Calculated properties

Calculations on Sc2Ca2O5 [P4/mmm] with mBEEF yield a formation energy from the elements of -3.35 eV/atom. With DFT-r2SCAN, we obtain for In2Ag2Cu4Ni [C2/m] a formation energy from the elements of 0.04 eV/atom. Calculations on IBrCl2 [P-1] with r²SCAN+D3(BJ) yield a formation energy from the elements of -0.41 eV/atom. Calculations on ZnHg3Se2Te2 [R3m] with DFT-r2SCAN yield a formation energy from the elements of -0.29 eV/atom.